Calculated properties

formula  system  method  remark  vacancy migration energy by exchange with an adjacent Ru atom [eV]
amorphous Ru<sub>46</sub>W<sub>28</sub>N<sub>26</sub> with an Ru vacancy  averaged over sites  PBEsol on r²SCAN geometries  not checked against measurements; a learned potential made the glass; only 2 sites gave a value; sites were chosen for an easy hop of the host's atom  0.88
a vacancy of Ru in amorphous Ru70Ta30  mean over sites  PBEsol on r²SCAN geometries  not checked against measurements; a learned potential made the glass; sites were chosen for an easy hop of the host's atom  0.40
a vacancy of Ru in amorphous Ru50Zr50  mean over sites  r2SCAN meta-GGA  not checked against measurements; a learned potential made the glass; sites were chosen for an easy hop of the host's atom  1.00